First-principles data

RPBE run on orthorhombic Cu₃Al in No. 59, copper-on-aluminum-site plus aluminum monovacancy pair, in the setting with a < b (remark: the same calculation in r2SCAN missed its lab check on diffusion in compounds; its lowest form is Cu vacancy plus 2 × Cu on Al's site; a lower path may exist) finished: migration barrier (along c) = 0.86 eV, activation energy of diffusion, formation plus migration (along c, stoichiometric crystal at 300 °C) = 2.33 eV, migration barrier counted from the lowest metastable state on its path (along c) = 0.75 eV, saddle-point energy relative to the unreconstructed defect (along c) = 0.76 eV
r2SCAN+rVV10 run on bare W(110) surface, tetrakis(tert-butoxo)hafnium adsorbed on a full inhibitor layer of trimethoxy(propyl)silane (bound by Si(nPr)(OMe)3 → SiC5H13O2* + CH2O* + ½ H2; 2.0 per nm²), less one molecule per cell,, in-plane cell area 1.48 nm² (remark: the reference layer relaxed to a lower form) finished: shortest distance from the molecule's H to the surface's W = 2.46 Å, height of the precursor's Hf above the undisturbed layer's top heavy atom = 1.5 Å, net Bader charge of the adsorbed molecule = -0.06 e
r2SCAN + Boltzmann transport run on Si-terminated (001) surface of MnP-type NiSi with one H adatom per supercell, slab cut with (Ni) as the second layer, 0.59 Å beneath the top one, surface area per cell 103 Å² (remark: this method missed its lab check on pure metals; the bare face reconstructs in this cell) finished: diffuseness 1 - p of electron scattering (share of drift momentum lost, 0 if specular) = 0.478, added resistivity times thickness per surface of a thick film (averaged over current directions) = 8.45 μΩ cm nm, added resistivity times thickness per surface of a thick film (current along [010]) = 10.16 μΩ cm nm, added resistivity times thickness per surface of a thick film (current along [100]) = 6.72 μΩ cm nm, diffuse-scattering cross-section per defect = 5.3 Å², rise in resistivity times thickness over the clean surface's, scaled to one defect per nm² = 0.94 μΩ cm nm
DD-PBE0 on HSE06 geometries run on bixbyite diindium trioxide, Si-N pair (SiIn–NO), charge +3, spin 1/2, on the In site with 6 O at a mean 2.19 Å, about C1 symmetry, nucleus: In with 5 O at 2.12 to 2.15 Å, 3.0 Å from the atom with the most spin finished: quadrupole coupling eQVzz/h of ¹¹⁵In = 247 MHz, net spin on the atom (in its Voronoi cell) = 0.001 electrons
r²SCAN run on orthorhombic titanium disilicide in No. 70, V substituting for Ti at the (001) stacking fault, shift vector 1/4[110], axes chosen so that b is shortest, a intermediate and c longest (remark: not checked against measurements) finished: segregation energy (on the site nearest the fault plane, negative if bound) = -0.012 eV, segregation energy (on the lowest site near the fault, negative if bound) = -0.024 eV
ωB97M-V//r2SCAN+rVV10 run on F-terminated m-HfO₂(1̄11) (18.3 F nm⁻²), reaction Hf* + F* + C2H6(g) → Hf(C2H5)* + HF(g) at a top Hf atom (originally bonded to already come out onto the surface, 6.3 Å from its site, and has 6 F), on a reconstructed surface, cell area 1.31 nm² (remark: not checked against measurements; the surface has many rebuilt forms, and lower ones may exist; the surface is metastable, as it has a lower form) finished: reaction energy of the ligand's uptake = 2.32 eV
RPBE//rev-vdW-DF2 run on AlFI on Al-terminated gamma-TiAl(110) (remark: the same calculation in rev-vdW-DF2 missed its lab check) finished: formation energy (against Al(s), HF(g), HI(g) and H2(g)) = -3.23 eV
ωB97M-V//r2SCAN+rVV10 with a CCSD(T) cluster correction run on amorphous SiO₂ with a surface OH concentration of 4.1 × 10¹⁴ cm⁻², etch step (*O)SiF3 + HF(g) → *OH + SiF4(g) (HF breaking the last Si-O back bond, with a neighbouring group of the surface as the proton's relay; once the site has reacted with 1 HF), initial Si site coordination: 3 F at 1.56/1.57/1.57 Å + 1 O at 1.59 Å, A_cell = 1.45 nm² (remark: not checked against measurements; a better way to the gas may need less; one patch of a glass that a learned potential made; one site of one small amorphous model; the surface is metastable, as it has a lower form) finished: desorption energy of the gaseous product = 0.32 eV
transition-state theory on r2SCAN+rVV10 run on TiN(100) (clean surface), reaction [C6H3N3]H* + RuO4 → [C6H3N3]ORuO2(OH)* at a full inhibitor layer of benzotriazole (bound by benzotriazole → C6H4N3* + ½ H2; 5.0 per nm²), surface cell area 1.78 nm², p = 10 Pa (remark: not checked against measurements; from a constrained structure, not a true saddle; the adsorbed precursor is ionized, so this holds only at about one per cell; the true top may be higher; with estimated vibrations) finished: Arrhenius activation energy of the reaction from the adsorbed state (250 °C) = 0.66 eV, log10 of the prefactor of the reaction from the adsorbed state in s⁻¹ (250 °C) = 10.8, log10 of the rate constant of the reaction from the adsorbed state in s⁻¹ (250 °C) = 4.4
PBEsol on rescaled r2SCAN geometries (VASP) run on cubic gallium(III) antimonide in No. 216, substitutional In on the Ga sublattice at an anti-phase boundary on (110), charge state 0, relative to its bulk site (remark: not checked against measurements) finished: site energy (1.0 Å from the fault's middle, beside 1 Ga and 3 Sb) = 0.052 eV, site energy (3.3 Å from the fault's middle, beside 4 Sb) = -0.004 eV
rev-vdW-DF2 run on BH₂N(C(CH₃)(NCH₃))(CH₃)* → Me-amd* + BH₂* on the Ni(111) surface, Me-amd: N,N'-dimethylacetamidinate (remark: this method missed its lab check) finished: activation barrier from the adsorbed reactant = 0.88 eV, energy of the transition state relative to the gas-phase reactant = -1.46 eV
transition-state theory on HSE06-D3(BJ)//r2SCAN+rVV10 run on amorphous Si3N4 with 4.3 NH2 and 4.3 NH per nm², MoCl5 adsorbed on a full inhibitor layer of 1,2-ethanedithiol (bound by ethanedithiol + NH2* → C2H5S2* + NH3; 3.4 per nm²), 1.16 nm² cell, gas at 10 Pa (remark: not checked against measurements; one patch of a glass that a learned potential made; the reference layer relaxed to a lower form; the slab has a lower form; with estimated vibrations) finished: log10 of the equilibrium fractional coverage by the intact molecule, ignoring reactions (400 °C) = -5.1
r2SCAN+rVV10 run on a free-standing (010) film of 6 cation layers cut from monoclinic (P21/c) ZrO2, at -3% biaxial strain, bare (remark: not checked against measurements; the k-mesh can miss a band edge) finished: ionisation energy (mean of both faces) = 8.33 eV, electron affinity (mean of both faces) = 4.36 eV, computed band gap (counting any surface states) = 3.97 eV
rev-vdW-DF2//r2SCAN+rVV10 run on Si(100)-(2×1) slab, one OH plus one H per dimer, every OH on the same row side, etch step (*Si)2(*SiH)Si(OH) + HF(g) + HF(g) → (*Si)2(*SiH)SiF + HF(g) + H2O(g) (HF replacing OH, with a second HF as the proton's relay), 1.18 nm² slab cell (remark: r2SCAN+rVV10 missed its lab check on barriers; a barrierless path may exist; a higher saddle may lie on the way; the saddle covers only a later part of the step; the saddle covers only part of the step) finished: reverse barrier (from the adsorbed products) = 0.51 eV
scalar-relativistic ωB97M-V run on pair of neutral Si and Sb atoms in vacuum, CM-frame energies, classical scattering off the repulsive wall of the lowest electronic state found (remark: not checked against measurements) finished: momentum-transfer cross section (at 100 eV) = 4.02 Å², momentum-transfer cross section (at 300 eV) = 2.40 Å², momentum-transfer cross section (at 1000 eV) = 1.25 Å²
transition-state theory on PBE0-D3(BJ) run on gas-phase reaction Zn(OEt)2 + NH3 → Zn(NH2)(OEt) + EtOH (remark: not checked against measurements; the saddle lies below the separated products; the reactants first form a complex; the barrier from the reactants' complex may be much higher) finished: log10 of the rate per molecule in s⁻¹ under 100 Pa of the co-reactant (200 °C) = 3.5, log10 of the rate per molecule in s⁻¹ under 100 Pa of the co-reactant (300 °C) = 3.3, log10 of the rate per molecule in s⁻¹ under 100 Pa of the co-reactant (400 °C) = 3.2